First-principles data

Q: What does PBEsol give for a (110) film of ZrRhCuIn (about 9 Å thick, with Co for the outermost Cu)?
A: The density of states within about 0.2 eV of the Fermi level is 0.772 states/eV per atom.

Q: What does rev-vdW-DF2 give for Pt4MoHfSi6 in Pm?
A: The density of states within about 0.4 eV of the Fermi level is 0.279 states/eV per atom.

Q: What does PBEsol give for NiLu2BaO5 in Immm?
A: The calculated band gap is 0.00 eV.

Q: What does LDA give for a neutral Ga-on-Te antisite in a sheet of Ga2TeSe (32-atom cell) (remark: doubtful)?
A: The work function is 5.02 eV.

Task: estimate the LDA result for a Si2CGe(010) slab in C2/m (8.8 Å thick film) (remark: doubtful: it includes the strain energy of another functional's geometry).
Answer: surface energy 1.18 J/m2

Task: estimate the mBEEF result for AuSiAs in P1.
Answer: calculated widest gap near the Fermi level 0.642 eV and calculated gap between filled and empty levels 0.642 eV

Task: estimate the HSE06 result for an AlGa2AsSe3(010) slab in Cm (9.7 Å thick film) (remark: doubtful: the cell's symmetry or starting geometry may have kept it from a lower structure).
Answer: calculated smallest direct gap 1.957 eV

Q: What does HSE06 give for a Zn2Rh3Mo(110) slab in P4/mmm (6.0 Å thick film)?
A: The density of states within about 0.2 eV of the Fermi level is 0.473 states/eV per atom.